crystal; system; functional; remark; result
HfBr4 on α-cristobalite SiO2(101) with 2.4 trimethylsiloxy and 2.4 OH groups per nm²; coverage 0.61 per nm², intact; r2SCAN+rVV10; "distant slab atoms move, so it may depend on the cell's size; one of several forms of this termination"; "surface preparation energy (distortion to the adsorption geometry) 0.57 eV; deformation energy of the adsorbate 0.66 eV; adsorbate-surface interaction energy relative to the deformed fragments -2.09 eV; E_ads,nl (nonlocal dispersion part of the adsorption energy) -0.79 eV; ΔZPE_ads 0.02 eV; highest harmonic wavenumber of the adsorbate 273 1/cm"
BCl3 on the 2×1 Si(100) surface, each dimer half NH2- and half H-terminated, with the NH2 ends all on one side of the row; coverage 0.85 per nm², intact; r2SCAN+rVV10; -; "surface preparation energy (distortion to the adsorption geometry) 0.46 eV; deformation energy of the adsorbate 1.36 eV; adsorbate-surface interaction energy relative to the deformed fragments -3.31 eV; E_ads,nl (nonlocal dispersion part of the adsorption energy) -0.37 eV; ΔZPE_ads 0.03 eV; highest harmonic wavenumber of the adsorbate 970 1/cm"
O adatom on clean GaAs(110); coverage 0.74 per nm²; r2SCAN+rVV10; a bond of the surface opens; "surface preparation energy (distortion to the adsorption geometry) 0.98 eV; adsorbate-surface interaction energy relative to the deformed fragments -5.36 eV; E_ads,nl (nonlocal dispersion part of the adsorption energy) -0.07 eV; ΔZPE_ads 0.08 eV; highest harmonic wavenumber of the adsorbate 722 1/cm"
SiH2I2 adsorbed on bare W(110); coverage 0.88 per nm², intact; r2SCAN+rVV10; at best metastable, as a reacted form is lower in r2SCAN+rVV10; "surface preparation energy (distortion to the adsorption geometry) 0.20 eV; deformation energy of the adsorbate 2.50 eV; adsorbate-surface interaction energy relative to the deformed fragments -6.48 eV; E_ads,nl (nonlocal dispersion part of the adsorption energy) -0.67 eV; ΔZPE_ads -0.05 eV; highest harmonic wavenumber of the adsorbate 1529 1/cm"
WF6 adsorbed on bare monoclinic HfO2(001); coverage 0.95 per nm², intact; r2SCAN+rVV10; "the surface is metastable, as it has a lower form; at best metastable, as a reacted form is lower in r2SCAN+rVV10; a bond of the surface opens"; "surface preparation energy (distortion to the adsorption geometry) 6.46 eV; deformation energy of the adsorbate 6.13 eV; adsorbate-surface interaction energy relative to the deformed fragments -16.31 eV; E_ads,nl (nonlocal dispersion part of the adsorption energy) -0.57 eV"
atomic O adsorbed on amorphous InGaZnO4 with 6.9 OH per nm²; coverage 0.86 per nm²; r2SCAN+rVV10; "one small patch, and a learned potential made the glass; the surface is metastable, as it has a lower form; a bond of the surface opens"; "surface preparation energy (distortion to the adsorption geometry) 1.44 eV; adsorbate-surface interaction energy relative to the deformed fragments -3.72 eV; E_ads,nl (nonlocal dispersion part of the adsorption energy) -0.09 eV; ΔZPE_ads 0.09 eV; highest harmonic wavenumber of the adsorbate 864 1/cm"
SiMe3(NEt2) adsorbed on amorphous Al2O3 with 7.2 OH per nm²; coverage 0.90 per nm², intact; r2SCAN+rVV10; "one small patch, and a learned potential made the glass; the surface is metastable, as it has a lower form"; "surface preparation energy (distortion to the adsorption geometry) 0.13 eV; deformation energy of the adsorbate 0.14 eV; adsorbate-surface interaction energy relative to the deformed fragments -1.36 eV; E_ads,nl (nonlocal dispersion part of the adsorption energy) -0.52 eV"
XeF2 on Si0.5Ge0.5(100)-(2×1):H, one H on every dimer atom; coverage 0.82 per nm², intact; r2SCAN+rVV10; "one random arrangement of the alloy; at best metastable, as a reacted form is lower in r2SCAN+rVV10"; "surface preparation energy (distortion to the adsorption geometry) 0.00 eV; deformation energy of the adsorbate 0.01 eV; adsorbate-surface interaction energy relative to the deformed fragments -0.34 eV; E_ads,nl (nonlocal dispersion part of the adsorption energy) -0.18 eV; ΔZPE_ads 0.01 eV; highest harmonic wavenumber of the adsorbate 540 1/cm"
thiophene adsorbed on bare cubic TaN(100), distorted; coverage 0.65 per nm², intact; r2SCAN+rVV10; "the thin slab distorts; the surface is metastable, as it has a lower form"; "surface preparation energy (distortion to the adsorption geometry) 0.90 eV; deformation energy of the adsorbate 2.54 eV; adsorbate-surface interaction energy relative to the deformed fragments -6.15 eV; E_ads,nl (nonlocal dispersion part of the adsorption energy) -0.60 eV"
SiH2 adsorbed at the bare (100) facet of TiN; coverage 0.86 per nm², intact; r2SCAN+rVV10; -; "surface preparation energy (distortion to the adsorption geometry) 0.26 eV; deformation energy of the adsorbate 0.07 eV; adsorbate-surface interaction energy relative to the deformed fragments -3.42 eV; E_ads,nl (nonlocal dispersion part of the adsorption energy) -0.23 eV; ΔZPE_ads 0.14 eV; highest harmonic wavenumber of the adsorbate 1640 1/cm"
tBuNH2 adsorbed on bare Rh(111); coverage 1.01 per nm², intact; r2SCAN+rVV10; -; "surface preparation energy (distortion to the adsorption geometry) 0.09 eV; deformation energy of the adsorbate 0.07 eV; adsorbate-surface interaction energy relative to the deformed fragments -1.82 eV; E_ads,nl (nonlocal dispersion part of the adsorption energy) -0.50 eV"
trisilylamine adsorbed on fluorinated monoclinic ZrO2(-111), with 18.0 F per nm²; coverage 0.75 per nm², intact; r2SCAN+rVV10; "the surface is metastable, as it has a lower form; a bond of the surface opens"; "surface preparation energy (distortion to the adsorption geometry) 0.23 eV; deformation energy of the adsorbate 0.11 eV; adsorbate-surface interaction energy relative to the deformed fragments -0.98 eV; E_ads,nl (nonlocal dispersion part of the adsorption energy) -0.38 eV"